crystal	symmetry	functional	result	expt.
Sr6ZnHf(BO3)6	R-3	DFT-r2SCAN	density 4.78 g/cm³; energy above competing phases 18 meV/atom; cohesive energy 6.34 eV/atom	-
Ca2CdP2	Cmc21, #36	r²SCAN+rVV10	density 3.61 g/cm³; energy above competing phases -46 meV/atom; cohesive energy 3.66 eV/atom	-
ZnSnAsP	Cc, #9	DFT-r2SCAN	density 5.04 g/cm³; energy above competing phases 2 meV/atom; cohesive energy 3.01 eV/atom	-
PrCo4B	P6/mmm, #191	DFT-r2SCAN	density 8.31 g/cm³; energy above competing phases 94 meV/atom; states at Fermi level 0.52 per eV per atom	-
La4AgTe3	P2/c, #13	r²SCAN+rVV10	density 6.56 g/cm³; energy above competing phases 39 meV/atom; cohesive energy 4.85 eV/atom; states at Fermi level 0.82 per eV per atom	-
CsBaAsS4	Pnma	DFT-r2SCAN	density 3.68 g/cm³; energy above competing phases -35 meV/atom; cohesive energy 3.75 eV/atom	-
Ti4N	P2/m, #10	DFT-r2SCAN	density 4.69 g/cm³; energy above competing phases 28 meV/atom; cohesive energy 5.55 eV/atom; states at Fermi level 0.50 per eV per atom	-
Ta2Ru	I4/mmm, #139	DFT-r2SCAN	density 15.55 g/cm³; energy above competing phases 15 meV/atom; cohesive energy 7.74 eV/atom; states at Fermi level 0.65 per eV per atom	-
FePd4	I4/m	DFT-r2SCAN	density 10.99 g/cm³; energy above competing phases 26 meV/atom; cohesive energy 4.33 eV/atom; states at Fermi level 0.82 per eV per atom	-
Ba2Ni2Hg	Cmmm	DFT-r2SCAN	density 7.17 g/cm³; energy above competing phases 161 meV/atom; cohesive energy 2.87 eV/atom; states at Fermi level 0.73 per eV per atom	-
La2Zr2O7 pyrochlore	-	r²SCAN+rVV10	density 6.06 g/cm³; energy above competing phases -58 meV/atom; cohesive energy 7.50 eV/atom	density 6.05 g/cm³
theta-TaN	-	DFT-PBEsol	density 15.23 g/cm³; energy above competing phases 10 meV/atom; states at Fermi level 0.03 per eV per atom	TaN (phase not stated): density 13.7 g/cm³